Crystal & Symmetry & Theory & Remark & Result \\
\hline
Y5AlTe4 & I4/m, No. 87 & r²SCAN+rVV10 & - & stiffness coefficient c16 18.9 GPa \\
C3H10N10O & P-1, No. 2 & r²SCAN+rVV10 & - & stiffness coefficient c24 2.2 GPa; stiffness coefficient c25 -5.4 GPa; stiffness coefficient c26 2.4 GPa; stiffness coefficient c34 -0.7 GPa; stiffness coefficient c35 -12.2 GPa; stiffness coefficient c36 1.6 GPa \\
SrCoTeO6 & C2, No. 5 & r²SCAN+U & - & stiffness coefficient c44 42.9 GPa; stiffness coefficient c55 44.4 GPa; stiffness coefficient c66 66.9 GPa; stiffness coefficient c15 18.1 GPa; stiffness coefficient c25 -19.1 GPa; stiffness coefficient c35 0.8 GPa \\
La2Mg4PdCu & Amm2, No. 38 & DFT (r2SCAN) & - & stiffness coefficient c11 73.2 GPa; stiffness coefficient c12 46.8 GPa; stiffness coefficient c13 29.0 GPa; stiffness coefficient c22 73.1 GPa; stiffness coefficient c23 41.6 GPa; stiffness coefficient c33 92.7 GPa \\
Y2Rh2ZnAl & Ibam, No. 72 & DFT (r2SCAN) & - & stiffness coefficient c11 127 GPa; stiffness coefficient c12 88.1 GPa; stiffness coefficient c13 88.4 GPa; stiffness coefficient c22 130 GPa; stiffness coefficient c23 86.0 GPa; stiffness coefficient c33 127 GPa \\
Y2MgPt4Ga3 & P-4m2, No. 115 & DFT (r2SCAN) & - & stiffness coefficient c11 159 GPa; stiffness coefficient c12 125 GPa; stiffness coefficient c13 107 GPa; stiffness coefficient c33 187 GPa; stiffness coefficient c44 45.0 GPa; stiffness coefficient c66 68.0 GPa \\
BaSrNi2As4 & Amm2 & DFT (r2SCAN) & - & stiffness coefficient c44 50.5 GPa; stiffness coefficient c55 8.1 GPa; stiffness coefficient c66 32.3 GPa \\
La2Pd5Ge2 & P4/mmm, No. 123 & DFT (r2SCAN) & - & stiffness coefficient c11 143 GPa; stiffness coefficient c12 84.9 GPa; stiffness coefficient c13 98.9 GPa; stiffness coefficient c33 158 GPa; stiffness coefficient c44 48.9 GPa; stiffness coefficient c66 34.7 GPa \\
CaPdPt & Imma, No. 74 & DFT (r2SCAN) & - & stiffness coefficient c44 62.5 GPa; stiffness coefficient c55 62.3 GPa; stiffness coefficient c66 38.8 GPa \\
Ba2Au3As & Fmmm, No. 69 & DFT (r2SCAN) & - & stiffness coefficient c44 16.9 GPa; stiffness coefficient c55 20.7 GPa; stiffness coefficient c66 19.8 GPa \\
HfZrSnN & P-6m2, No. 187 & DFT (r2SCAN) & - & stiffness coefficient c11 243 GPa; stiffness coefficient c12 84.8 GPa; stiffness coefficient c13 118 GPa; stiffness coefficient c33 263 GPa; stiffness coefficient c44 94.6 GPa \\
TaW3 & Immm, No. 71 & DFT (r2SCAN) & - & stiffness coefficient c11 499 GPa; stiffness coefficient c12 186 GPa; stiffness coefficient c13 185 GPa; stiffness coefficient c22 462 GPa; stiffness coefficient c23 225 GPa; stiffness coefficient c33 458 GPa \\
BaAg2Se2 & P-3m1 & r²SCAN+rVV10 & elastically unstable & stiffness coefficient c11 82.2 GPa; stiffness coefficient c12 38.4 GPa; stiffness coefficient c13 36.8 GPa; stiffness coefficient c33 83.5 GPa; stiffness coefficient c44 -2.0 GPa; stiffness coefficient c14 -0.4 GPa \\
CsSi(P2O7)F & P21, No. 4 & DFT (r2SCAN) & - & stiffness coefficient c11 152 GPa; stiffness coefficient c12 27.4 GPa; stiffness coefficient c13 18.1 GPa; stiffness coefficient c22 56.9 GPa; stiffness coefficient c23 26.7 GPa; stiffness coefficient c33 49.6 GPa \\
CoAl2Cl8 & C2/c, No. 15 & r²SCAN+U+rVV10 & - & stiffness coefficient c44 7.6 GPa; stiffness coefficient c55 13.1 GPa; stiffness coefficient c66 7.3 GPa; stiffness coefficient c15 -8.7 GPa; stiffness coefficient c25 -0.5 GPa; stiffness coefficient c35 -6.5 GPa \\
Cu4AuAl & C2/m, No. 12 & DFT (r2SCAN) & - & stiffness coefficient c46 -0.9 GPa \\
Hf3Ru4Ga & R-3m & DFT (r2SCAN) & - & stiffness coefficient c11 338 GPa; stiffness coefficient c12 138 GPa; stiffness coefficient c13 156 GPa; stiffness coefficient c33 336 GPa; stiffness coefficient c44 99.4 GPa; stiffness coefficient c14 13.5 GPa \\
BiMgCrO5 & P21/c, No. 14 & r²SCAN+U & - & stiffness coefficient c46 -5.9 GPa \\
Sr2TaVO6 & I4/m, No. 87 & r²SCAN+U & - & stiffness coefficient c16 -2.6 GPa \\
MgIn2(BO3)2 & P-1 & DFT (r2SCAN) & - & stiffness coefficient c44 35.0 GPa; stiffness coefficient c55 27.2 GPa; stiffness coefficient c66 49.3 GPa; stiffness coefficient c14 15.3 GPa; stiffness coefficient c15 -24.5 GPa; stiffness coefficient c16 -10.9 GPa \\
CsGaH2 & Pnma & DFT (r2SCAN) & - & stiffness coefficient c11 23.3 GPa; stiffness coefficient c12 7.9 GPa; stiffness coefficient c13 10.8 GPa; stiffness coefficient c22 55.3 GPa; stiffness coefficient c23 8.8 GPa; stiffness coefficient c33 19.0 GPa \\
monoclinic Gd2O3 & C2/m, No. 12 & DFT (r2SCAN) & - & stiffness coefficient c44 35.7 GPa; stiffness coefficient c55 68.7 GPa; stiffness coefficient c66 89.4 GPa; stiffness coefficient c15 17.4 GPa; stiffness coefficient c25 17.6 GPa; stiffness coefficient c35 -4.1 GPa \\
Sc3PdAu2 & P4/mmm, No. 123 & DFT (r2SCAN) & - & stiffness coefficient c11 155 GPa; stiffness coefficient c12 102 GPa; stiffness coefficient c13 97.2 GPa; stiffness coefficient c33 163 GPa; stiffness coefficient c44 44.8 GPa; stiffness coefficient c66 46.5 GPa \\
LaSi5 & Immm, No. 71 & DFT (r2SCAN) & - & stiffness coefficient c11 146 GPa; stiffness coefficient c12 65.0 GPa; stiffness coefficient c13 35.3 GPa; stiffness coefficient c22 205 GPa; stiffness coefficient c23 57.3 GPa; stiffness coefficient c33 113 GPa \\
SrZn(CN2)2 & Cmcm, No. 63 & DFT (r2SCAN) & - & stiffness coefficient c11 127 GPa; stiffness coefficient c12 78.5 GPa; stiffness coefficient c13 32.2 GPa; stiffness coefficient c22 235 GPa; stiffness coefficient c23 51.5 GPa; stiffness coefficient c33 74.9 GPa \\
Cu2HfSe2S & C2/m & DFT (r2SCAN) & - & stiffness coefficient c11 119 GPa; stiffness coefficient c12 39.5 GPa; stiffness coefficient c13 37.8 GPa; stiffness coefficient c22 124 GPa; stiffness coefficient c23 38.5 GPa; stiffness coefficient c33 74.4 GPa \\
Ca3Au4In & R-3m, No. 166 & DFT (r2SCAN) & - & stiffness coefficient c11 88.7 GPa; stiffness coefficient c12 52.1 GPa; stiffness coefficient c13 41.3 GPa; stiffness coefficient c33 96.1 GPa; stiffness coefficient c44 9.9 GPa; stiffness coefficient c14 2.9 GPa \\
FeV2Se4 & Cm & DFT (r2SCAN) & - & stiffness coefficient c46 4.3 GPa \\
BaCu2GaAl2 & Cmcm, No. 63 & DFT (r2SCAN) & - & stiffness coefficient c11 130 GPa; stiffness coefficient c12 42.7 GPa; stiffness coefficient c13 32.2 GPa; stiffness coefficient c22 133 GPa; stiffness coefficient c23 50.1 GPa; stiffness coefficient c33 153 GPa \\
P & P2/m, No. 10 & r²SCAN+rVV10 & - & stiffness coefficient c11 56.5 GPa; stiffness coefficient c12 40.6 GPa; stiffness coefficient c13 -0.9 GPa; stiffness coefficient c22 210 GPa; stiffness coefficient c23 1.9 GPa; stiffness coefficient c33 43.2 GPa \\
Pd9Au2Zn & P4/mmm, No. 123 & DFT (r2SCAN) & - & stiffness coefficient c11 206 GPa; stiffness coefficient c12 163 GPa; stiffness coefficient c13 158 GPa; stiffness coefficient c33 209 GPa; stiffness coefficient c44 64.9 GPa; stiffness coefficient c66 67.6 GPa \\
Zr7Ni10 & Cmce, No. 64 & DFT (r2SCAN) & - & stiffness coefficient c11 211 GPa; stiffness coefficient c12 127 GPa; stiffness coefficient c13 130 GPa; stiffness coefficient c22 208 GPa; stiffness coefficient c23 140 GPa; stiffness coefficient c33 207 GPa \\